First-principles data

## LiCeS2 (space group R-3m)
PET-OMat-S (machine-learned potential) results
frequency of the highest optical mode at Γ in the computed cell: 255.5 cm⁻¹

## RaCaSeTe (space group R3m)
DFT-PBEsol results
frequency of the highest optical mode at Γ in the computed cell: 188.2 cm⁻¹

## ordered W2Al0.5Ga0.5 (space group Cmmm)
DFT-r2SCAN results
frequency of the highest optical mode at Γ in the computed cell: 352.1 cm⁻¹
energy of mixing ΔE_mix (reference states: W2Al and W2Ga, both in space group I4/mmm): 2.987 meV atom⁻¹

## Hf2ZrSnSe2S6 (space group Cm)
r²SCAN+rVV10 results
frequency of the highest optical mode at Γ in the computed cell: 322.7 cm⁻¹
energy of mixing ΔE_mix (reference states: Hf2ZrSnSe8 and Hf2ZrSnS8, both in space group C2/m): 3.454 meV atom⁻¹